transition-state theory on r2SCAN+rVV10 gives a lone Ti adatom on stepped Ag(111) at the B step (triangular microfacet) (remark: this method missed its lab check on barriers; the adatom is metastable, as it's lower once it enters or rearranges the surface) a single-path hop rate of a step-attached adatom along the step foot at 25 °C of 1.5e+08 s⁻¹, a single-path hop rate of a step-attached adatom along the step foot at 100 °C of 1.1e+09 s⁻¹, a single-path hop rate of a step-attached adatom along the step foot at 250 °C of 9.8e+09 s⁻¹ and a single-path hop rate of a step-attached adatom along the step foot at 400 °C of 3.3e+10 s⁻¹.